DFT results

- Ti-alloyed polar Pca2₁ Hf0.5Zr0.5O2 with Ti on 12.5% of cation sites, (111) epitaxial film, +2% biaxial strain, alloy modeled by one Hf14Zr14Ti4O64 SQS: r²SCAN+rVV10 average QTAIM atomic charge of Ti 2.36 e, average QTAIM atomic charge of Hf 2.73 e, average QTAIM atomic charge of Zr 2.69 e, average QTAIM atomic charge of O -1.33 e